Computed values

Q: What does PBE+D3(BJ) give for Mo3TaS5Se3 (space group #6) (-1.5% uniaxial strain along [001])?
A: The average DOS within approximately ±0.4 eV of the Fermi level is 0.231 states/eV per atom, the E_strain is 1.181 meV atom⁻¹ and the stress along the uniaxial loading direction (positive for tension) is -1.133 GPa.

Task: estimate the SevenNet-l3i5+D3(BJ) (machine-learned potential) result for w-InN (+2% biaxial strain in the (10-10) plane).
Answer: E_strain 8.000 meV atom⁻¹ and average in-plane normal stress (+ tensile, − compressive) 4.018 GPa